Calculated properties

DFT (PBE) predicts that a (100) slab of Hf<sub>2</sub>PbSi (Pmn2<sub>1</sub>, orthorhombic) (d<sub>slab</sub> = 5.9 Å) has a work function of 4.21 eV.

DFT (PBEsol) predicts that the Ta<sub>Si</sub><sup>×</sup> defect in TaSiC<sub>2</sub> (P6<sub>3</sub>mc, hexagonal) (32-atom supercell, referenced to the pure elements) has a defect formation energy of 0.35 eV.

PET-MAD-S 1.6 (machine-learned potential) predicts that Pd<sub>2</sub>AuCu<sub>3</sub>Sn<sub>6</sub> (R3, rhombohedral) has a volume of 19.9 Å³/atom.

PBE+D3(BJ) gives InGaNAs (Pm) a density of states within about 0.4 eV of the Fermi level of 0.113 states/eV per atom.

PET-OMAD-S (machine-learned potential) gives Ga<sub>2</sub>AlPAs<sub>2</sub> (I-4m2, tetragonal) a lowest optical phonon at the zone centre (negative if imaginary) of 72.58 cm⁻¹.

SevenNet-l3i5 (machine-learned potential) predicts that the (11-20) surface of NaSnS2 (R-3m) (3.8 Å film) has a surface energy of 0.17 J/m2.

MACE-MPA-0+D3(BJ) (machine-learned potential) predicts that a sheet of WMo2S3Se3 (Cm) (2 layers) has a cleavage energy of 0.54 J/m2.

PBE+D3 predicts that the V<sub>Cu</sub><sup>×</sup> defect in CuGaAl (F-43m, cubic) (24-atom supercell, referenced to the pure elements) (remark: doubtful: it includes the strain energy of another functional's geometry) has a defect formation energy of 1.16 eV.

As measured, SiO2 (amorphous) has a mean surface energy of 0.259 J/m² (296 K, heat of solution). BLYP gives a (100) slab of low cristobalite (SiO<sub>2</sub>) (d<sub>slab</sub> = 12.7 Å) (remark: doubtful: it includes the strain energy of another functional's geometry) a surface energy of 1.85 J/m2.

rVV10 predicts that MoSeTe (R3m) has a mean electron mass of 0.49 m_e.

PET-MAD-S 1.6 (machine-learned potential) gives a (110) slab of BaZnF<sub>4</sub> (Cmc2<sub>1</sub>, orthorhombic) (d<sub>slab</sub> = 8.0 Å) a surface energy of 0.64 J/m2.

DFT-LDA gives PdTe<sub>2</sub> (P-3m1, trigonal) a density of states within about 0.2 eV of the Fermi level of 0.494 states/eV per atom and a mean Fermi velocity of 6.384 10⁵ m/s.